zinc-blende gallium(III) arsenide, O at an interstitial site, zero net charge / r2SCAN (remark: rough, as an atom is too loosely held to be harmonic; its structure depends on the supercell's size) / spring constant for stretching between oxygen and the closest arsenic atom: 22.4 eV/Å² / spring constant for stretching between oxygen and the closest gallium atom: 16.5 eV/Å² / k_stretch(O–Ga) for the 2nd closest Ga atom to O: 0.5 eV/Å² / k_stretch(O–As) for the 2nd closest As atom to O: 1.7 eV/Å² / O–Ga bond-stretching force constant k (3rd closest Ga atom): 0.4 eV/Å²